Calculated properties

DFT (r2SCAN) predicts that Gd substituting for Sc (8-fold site) in Sc5Si3 (P63/mcm) (1 in 20) has a substitution energy of 0.70 eV. rVV10 predicts that orthorhombic TlCrO2Cl2 (Pmm2) has an E_form of -1.22 eV per atom. B3PW91 predicts that tellurium substituting for sulfur (3-fold site) in tetragonal aluminum sulfide (Al2S3) (I41md) (1 in every 24 substituted) has a calculated largest energy gap near the Fermi level of 4.130 eV and a calculated HOMO-LUMO energy gap ΔE_HL of 4.130 eV. In experiments on undoped Al2S3 (wurtzite), the band gap is 4.1 eV (298 K). TASK predicts that rhombohedral CsBiSTe (R3m) has an electron band mass of 0.24 mₑ. DFT-LDA predicts that a sheet of SiBiTe3 (P-31m) (2 layers) has a harmonic mean of the directional hole effective masses of 0.500 mₑ. HISS gives monoclinic CuCdAlTe3 (010) (Cm) (4.3-Å-thick slab) a calculated electronic band gap of 2.91 eV. DFT (PBEsol) predicts that a neutral vacancy on the antimony sublattice in tetragonal CaPt7Sb2P2 (I4/mmm) (24-atom cell, μ_i = μ_i(pure element)) has a defect formation enthalpy ΔH_f of 2.68 eV. DFT (PBEsol) predicts that aluminum substituting for tin in A15 Mo3Sn (1 in every 8 substituted) has a near-Fermi-level density of states (DOS, window half-width ≈ 0.4 eV) of 0.561 states/eV per atom.